Simulation summary

With DFT-HSE06, we obtain for a neutral Rh antisite on the vanadium site (Rh_V) in Hf2V3Rh (R-3m) (24 atoms/cell) a density of states within about 0.4 eV of the Fermi level of 0.578 states/eV per atom.
Calculations on I at the Se position (I_Se) (site 4 of 7) in NbW3Se7Te (P3m1) (on 1 of 21 sublattice sites) with TM yield a density of states within about 0.4 eV of the Fermi level of 0.216 states/eV per atom.
Calculations on a neutral vacancy on the N sublattice (V_N) (next to 4 Hf and 2 Mg) in MgHf3N4 (Pm-3m) (32 atoms/cell) with DFT-r2SCAN yield a density of states within about 0.4 eV of the Fermi level of 0.181 states/eV per atom.
With DFT-PBEsol, we obtain for Ca at the La position (Ca_La) (site 2 of 2) in La6IrCoPt2 (R3) (on 1 of 24 sublattice sites) a density of states within about 0.4 eV of the Fermi level of 0.757 states/eV per atom.
Calculations on Ca3MgAg2 (P4/mmm) with HSE03 yield a density of states within about 0.4 eV of the Fermi level of 0.649 states/eV per atom.
Calculations on a neutral vacancy on the Mg sublattice (V_Mg) in MgYAu4Al2 (R-3m) (32 atoms/cell) with DFT-PBEsol yield a density of states within about 0.4 eV of the Fermi level of 0.368 states/eV per atom.
With HSEsol, we obtain for a neutral Sn-on-Ga antisite (4-fold site) in Ca2Au4Ga3Sn (P-4m2) (30-atom cell) a density of states within about 0.4 eV of the Fermi level of 0.334 states/eV per atom.
Calculations on a neutral Ni-on-Ge antisite in Ni5Ge2 (Cccm) (28-atom cell) with DFT (LDA) yield a density of states within about 0.4 eV of the Fermi level of 0.927 states/eV per atom.
With DFT-PBEsol, we obtain for a neutral La vacancy (next to 3 As, 1 S and 2 Te) in La4As2TeS (Imma) (32-atom cell) a density of states within about 0.4 eV of the Fermi level of 0.324 states/eV per atom.
With MS-PBEl, we obtain for a neutral vacancy on the vanadium sublattice (v_V) in ZrTi2VN4 (F222) (32 atoms/cell) a density of states within about 0.4 eV of the Fermi level of 0.353 states/eV per atom, a spin polarisation near the Fermi level of -3.51 %, a net spin moment of the cell of 1.461 μB and a largest spin moment on one atom of 1.855 μB.
With DFT-PBEsol, we obtain for Sr2FeNiO6 (Fm-3m) a density of states within about 0.4 eV of the Fermi level of 0.567 states/eV per atom and a largest spin moment on one atom of 2.468 μB.
With DFT-r2SCAN, we obtain for Ti3Ni2Zn (P4/mmm) a density of states within about 0.4 eV of the Fermi level of 1.208 states/eV per atom.
Calculations on a neutral Mg antisite on the Zn site (Mg_Zn) in Mg2Cu3Zn (P63/mmc) (36 atoms/cell) with DFT-PBEsol yield a density of states within about 0.4 eV of the Fermi level of 0.342 states/eV per atom.
Calculations on Be at the Co position (Be_Co) in gamma′-TaCo3 (on 1 of 24 sublattice sites) with HSE12s yield a density of states within about 0.4 eV of the Fermi level of 0.310 states/eV per atom.
Calculations on Sn at the Sb position (Sn_Sb) (site 1 of 2) in In6NPSb4 (Pmm2) (on 1 of 8 sublattice sites) with DFT-HSE06 yield a density of states within about 0.4 eV of the Fermi level of 0.117 states/eV per atom.
With DFT-r2SCAN, we obtain for Ni at the Pd position (Ni_Pd) (10-fold site) in ScPdSn (P-62c) (on 1 of 12 sublattice sites) a density of states within about 0.4 eV of the Fermi level of 0.369 states/eV per atom.